Simulation summary

We ran HSE06@PBE on the (101̄0) surface plane of rhombohedral CsICl₂ (caesium dichloroiodide) in R3̄m (3.6 Å thick layer) and found that its CBM depth below vacuum is 3.3 eV.